Calculated properties

At the r²SCAN level, Ta3Zn2N2 (space group P63/mmc) shows a formation energy per atom of -0.66 eV atom⁻¹.

According to r²SCAN, RuSi14H12 (space group P3) (no spin) has an atomic volume of 15.4 Å³ per atom.

According to r²SCAN+rVV10, Ca3CdO4 (space group P-3m1) has a total magnetic moment per atom of 0.00 Bohr magnetons per atom.

According to r²SCAN, MgTi2N2 (space group P4/nmm) has an atomic volume of 11.7 Å³ per atom.

At the r²SCAN+rVV10 level, Li3Zn4GaAl2Si10S10 (space group C2/m) shows a formation energy per atom of -0.77 eV atom⁻¹.

At the r²SCAN level, trirutile magnesium bismuthate shows a total magnetic moment per atom of 0.00 Bohr magnetons per atom.

At the r²SCAN level, a dilute Cu solute in VRe4C3 (space group P-6m2) shows a Cu solution enthalpy of 1.91 eV, an enthalpy of solution of Cu at saturation of 1.91 eV, a change in supercell volume due to one Cu atom of 0.5 Å3 and a heat of solution at saturation minus that from the element of 0.00 eV.

According to r²SCAN, KHf3N4 (space group R-3m) has an atomic volume of 13.3 Å³ per atom.